DFT results

When CoMn2Si3 in Pnma is calculated with DFT-r2SCAN, the density ρ is 5.61 g/cm^3, the E_hull (compound itself excluded from the hull) is 121 meV per atom, the atomization energy per atom is 4.47 eV/atom and the DOS at the Fermi level is 0.42 per eV per atom.

When AlF3 (aluminum fluoride) in Pm-3m is calculated with DFT-r2SCAN, the density ρ is 3.00 g/cm^3, the E_hull (compound itself excluded from the hull) is 10 meV per atom and the atomization energy per atom is 5.42 eV/atom. Experimentally, AlF3 (R-3c) has a density of 3.07 g/cm³ (288 to 298 K) and a cohesive energy of 2067.5 kJ/mol (298 K, enthalpy of atomisation at 298.15 K).

We ran DFT-r2SCAN on SrAl2Si2O8 in P-4 and found that its density ρ is 2.78 g/cm^3, its E_hull (compound itself excluded from the hull) is 84 meV per atom and its atomization energy per atom is 6.33 eV/atom. In experiments on SrAl2Si2O8 (phase not stated), the density is 3.12 g/cm³.

We ran DFT-r2SCAN on Co3Hf in R-3m and found that its density ρ is 11.27 g/cm^3, its E_hull (compound itself excluded from the hull) is 50 meV per atom, its atomization energy per atom is 5.33 eV/atom and its DOS at the Fermi level is 0.99 per eV per atom.

We ran DFT-r2SCAN on Cu4MgSc in F-43m and found that its density ρ is 6.26 g/cm^3, its E_hull (compound itself excluded from the hull) is -27 meV per atom, its atomization energy per atom is 3.78 eV/atom and its DOS at the Fermi level is 0.45 per eV per atom.

When Al6N3O in P3m1 is calculated with DFT-r2SCAN, the density ρ is 3.10 g/cm^3, the E_hull (compound itself excluded from the hull) is 61 meV per atom, the atomization energy per atom is 5.34 eV/atom and the DOS at the Fermi level is 0.09 per eV per atom.

We ran r2SCAN+rVV10 on GeSe6Y2Zr in R3 (spin-unpolarized) and found that its density ρ is 5.09 g/cm^3 and its atomization energy per atom is 5.02 eV/atom.

We ran DFT (LDA) on Mn3NiY2 in R-3m and found that its density ρ is 7.70 g/cm^3, its E_hull (compound itself excluded from the hull) is 159 meV per atom and its DOS at the Fermi level is 1.17 per eV per atom.

When MgO6Sc2Si in Pbcm (spin-unpolarized) is calculated with r2SCAN+U, the density ρ is 3.62 g/cm^3.

We ran DFT-r2SCAN on Mo5O8Sr in P21/c and found that its density ρ is 7.08 g/cm^3, its E_hull (compound itself excluded from the hull) is -56 meV per atom and its atomization energy per atom is 5.93 eV/atom.

We ran r2SCAN+rVV10 on F7PtTi in P2/c and found that its density ρ is 5.20 g/cm^3, its E_hull (compound itself excluded from the hull) is 50 meV per atom and its atomization energy per atom is 4.51 eV/atom.

We ran DFT-r2SCAN on CaHfSe6Y2 in C2/m and found that its density ρ is 5.05 g/cm^3, its E_hull (compound itself excluded from the hull) is 13 meV per atom and its atomization energy per atom is 5.20 eV/atom.

We ran DFT-r2SCAN on Ag3GaSe4Sr in C2/c and found that its density ρ is 6.23 g/cm^3, its E_hull (compound itself excluded from the hull) is 43 meV per atom and its atomization energy per atom is 3.37 eV/atom.

When AuV3O6 in Pm is calculated with r2SCAN+U, the density ρ is 6.30 g/cm^3, the E_hull (compound itself excluded from the hull) is 187 meV per atom and the DOS at the Fermi level is 0.07 per eV per atom.

We ran r2SCAN+U on CuFeO5Y2 in P31m and found that its density ρ is 5.06 g/cm^3 and its E_hull (compound itself excluded from the hull) is 27 meV per atom.

We ran DFT-r2SCAN on SrCoMoN3 in Pna21 and found that its density ρ is 5.66 g/cm^3, its E_hull (compound itself excluded from the hull) is 100 meV per atom, its atomization energy per atom is 4.99 eV/atom and its DOS at the Fermi level is 0.12 per eV per atom.

We ran DFT-r2SCAN on Mn3Al10 in P63/mmc and found that its density ρ is 3.76 g/cm^3, its E_hull (compound itself excluded from the hull) is -10 meV per atom, its atomization energy per atom is 3.73 eV/atom and its DOS at the Fermi level is 0.33 per eV per atom. In experiments on Mn3Al10 (P63/mmc), the density is 3.708 g/cm³ (X-ray).

When LaF (lanthanum monofluoride) in P321 is calculated with r2SCAN+rVV10, the density ρ is 6.21 g/cm^3, the E_hull (compound itself excluded from the hull) is 35 meV per atom, the atomization energy per atom is 5.56 eV/atom and the DOS at the Fermi level is 0.39 per eV per atom.

When low-temperature Al11Mn4 (spin-unpolarized) is calculated with DFT-r2SCAN, the density ρ is 4.19 g/cm^3, the atomization energy per atom is 3.66 eV/atom and the DOS at the Fermi level is 0.427 per eV per atom.

We ran DFT-r2SCAN on CoFe2Ni in Fm-3m and found that its density ρ is 8.29 g/cm^3, its E_hull (compound itself excluded from the hull) is 90 meV per atom, its atomization energy per atom is 4.75 eV/atom and its DOS at the Fermi level is 1.29 per eV per atom.

We ran r2SCAN+rVV10 on Au2O5Pb in P1 and found that its density ρ is 9.81 g/cm^3, its E_hull (compound itself excluded from the hull) is 57 meV per atom, its atomization energy per atom is 3.62 eV/atom and its DOS at the Fermi level is 0.06 per eV per atom.

When MgOSn in P4/mmm is calculated with r2SCAN+rVV10, the density ρ is 5.70 g/cm^3, the E_hull (compound itself excluded from the hull) is 54 meV per atom, the atomization energy per atom is 4.67 eV/atom and the DOS at the Fermi level is 0.17 per eV per atom.

When F11In3Mn3 in P1 is calculated with r2SCAN+U, the density ρ is 4.70 g/cm^3 and the E_hull (compound itself excluded from the hull) is 41 meV per atom.

When Cu2Zn in Fm-3m is calculated with DFT-r2SCAN, the density ρ is 8.80 g/cm^3, the E_hull (compound itself excluded from the hull) is 11 meV per atom, the atomization energy per atom is 3.16 eV/atom and the DOS at the Fermi level is 0.23 per eV per atom.